TASK run on W replacing In, plus added H, near the interface of an amorphous HfO2 layer on amorphous In3GaZn2O8, 1.3 Å deep in a-In3GaZn2O8, measured from interface 1 (remark: one site in one model; shallow levels aren't counted; includes a wider rearrangement of the stack; its depth differs with its charge) finished: q(EF = E_VBM), a-In3GaZn2O8 = 4 e, defect charge state with the Fermi level at the conduction band edge of amorphous In3GaZn2O8 = 1 e
TASK run on an O vacancy with added NH near the interface of amorphous Al2O3 on amorphous In3GaZn2O8, 0.4 Å into the amorphous In3GaZn2O8 from interface 1 (remark: one site in one model; shallow levels aren't counted; includes a wider rearrangement of the stack) finished: q(EF = E_VBM), a-In3GaZn2O8 = 3 e, defect charge state with the Fermi level at the conduction band edge of amorphous In3GaZn2O8 = 0.00 e